Computed values

Calculations on a slab model of the orthorhombic Pca21 Hf₀.₅Zr₀.₅O₂ (010) surface (free-standing, 6 cation layers) (bare slab strained biaxially to -3%, with c as the polar axis and Hf planes alternating with Zr planes) with r²SCAN+rVV10 (remark: not checked against measurements; it may have no barrier to the lower form; only metastable) yield a surface formation energy (mean of both faces, relative to the equally strained crystal) of 2.22 J/m^2, an energy relative to the unstrained bulk monoclinic (P21/c) phase of 695.7 meV per cation, an E_rel with respect to the lowest minimum located for this film of 145 meV per cation and an abs(E_vac(top face) − E_vac(bottom face)) of 0.02 eV.
Calculations on a substrate-free HfO₂ film 8 cation layers thick, cut parallel to the (201) plane of the antipolar Pbca crystal (Miller indices referred to a 10.0 × 5.2 × 5.0 Å cell, 6 H₂O adsorbed per 74 Å² surface cell on each side) with r²SCAN+rVV10 (remark: this method missed its lab check) yield a surface formation energy (mean of both faces, relative to the crystal and free H2O at 0 K) of -0.05 J/m^2 and a [E(slab + n H₂O) − E(bare slab) − n E(H₂O)]/n of -1.571 eV.